DFT results

## monoclinic yttrium tantalate (C2/m, No. 12), keeping the ScTaO4 lattice
PBEsol results
calculated band gap: 3.90 eV
observed: unstrained YTaO4 (phase not stated): optical gap = 5.0 eV (luminescence excitation spectrum)

## HfTaSe4, sheet, +1% biaxial strain in its plane
PBE results
calculated band gap: 0.00 eV

## germanium monotelluride, two-dimensional (2D) nanosheet, under an in-plane biaxial strain of +1.5%
HSE06@PBE results
calculated band gap: 1.09 eV

## ordered Hf0.5Ti0.5Te3, two-dimensional (2D) nanosheet
PBEsol results
calculated band gap: 0.00 eV

## anti-Ruddlesden–Popper Ca4As2O (I4/mmm, No. 139)
PBEsol results
calculated band gap: 1.09 eV

## Sb2Se3, sheet
PBEsol results
calculated band gap: 0.71 eV

## AgAu2In (F-43m)
revPBE results
calculated band gap: 0.00 eV

## trigonal Sc2Ge2Te5 (P-3m1, No. 164)
PBEsol0 results
calculated band gap: 1.67 eV

## In4AlGa3N7As (Pm)
PBE results
calculated band gap: 0.00 eV

## trigonal In6GaAlN8 (P3m1, No. 156), [0001] axis strained uniaxially by -1.5%
HSE06@PBE results
calculated band gap: 1.38 eV

## orthorhombic Ge3Si2C (Imm2, No. 44), 5 GPa
PBE+D3(BJ) results
calculated band gap: 0.00 eV

## InAlN2 (R3m)
GLLB-SC results
calculated band gap: 1.88 eV
observed: Al0.5In0.5N (alloy, wurtzite, P63mc): optical gap = 2.56 eV (film, sputtered on sapphire, degenerate n-type 10^20-10^21 cm-3, Burstein-Moss shifted)